Simulation summary

When SnV2O7 (Pa-3) is calculated with DFT-r2SCAN, the shear modulus μ is 32 GPa and the Young's modulus E is 83 GPa.
We ran r2SCAN+rVV10 on Cu3Be2Ga3Te8 (P-4) and found that its shear modulus μ is 31 GPa and its Young's modulus E is 79 GPa.
We ran DFT-r2SCAN on monazite-type SrSeO$_{4}$ and found that its shear modulus μ is 31 GPa and its Young's modulus E is 78 GPa.
We ran DFT-r2SCAN on rhombohedral Re$_{2}$O$_{7}$ (No. 148) and found that its shear modulus μ is 10 GPa and its Young's modulus E is 23 GPa.
We ran DFT-r2SCAN on hexagonal Hf$_{2}$CN (No. 194) and found that its shear modulus μ is 148 GPa and its Young's modulus E is 372 GPa.
We ran DFT-r2SCAN on monoclinic Ta$_{2}$Nb$_{3}$C$_{4}$ (No. 12) and found that its shear modulus μ is 169 GPa and its Young's modulus E is 418 GPa.
We ran DFT-r2SCAN on monoclinic TlCoRhO$_{4}$ (No. 11) and found that its shear modulus μ is 30 GPa and its Young's modulus E is 80 GPa.
We ran r2SCAN+U on La2AlMoO6 (P21/c) and found that its shear modulus μ is 82 GPa and its Young's modulus E is 214 GPa.
When NbO2 (Pna21) is calculated with DFT-r2SCAN, the shear modulus μ is 93 GPa and the Young's modulus E is 244 GPa. Experiment gives NbO2 (tetragonal, I41/a) a shear modulus of 97.7 GPa (298 K, Hill average from single-crystal constants, ultrasonic pulse).
We ran DFT-r2SCAN on trigonal Pt$_{2}$Ti$_{4}$N$_{3}$ (No. 164) and found that its shear modulus μ is 112 GPa and its Young's modulus E is 292 GPa.
When NbIrSi (F-43m) is calculated with DFT-r2SCAN, the shear modulus μ is 92 GPa and the Young's modulus E is 242 GPa.
We ran DFT-r2SCAN on NiRu3Os6Cu6Zn2H2 (P3m1) and found that its shear modulus μ is 112 GPa and its Young's modulus E is 289 GPa.
We ran DFT-r2SCAN on orthorhombic K$_{3}$Cu$_{2}$Au$_{12}$ (No. 65) and found that its shear modulus μ is 24 GPa and its Young's modulus E is 65 GPa.
When cubic Mn$_{3}$Bi$_{2}$S$_{2}$ (No. 199) is calculated with DFT-r2SCAN, the shear modulus μ is 14 GPa and the Young's modulus E is 38 GPa.
We ran DFT-r2SCAN on Ni5IrTe4 (Pm) and found that its shear modulus μ is 33 GPa and its Young's modulus E is 87 GPa.
We ran DFT-r2SCAN on Hf4Ti2TlPbB10 (P3m1) and found that its shear modulus μ is 120 GPa and its Young's modulus E is 283 GPa.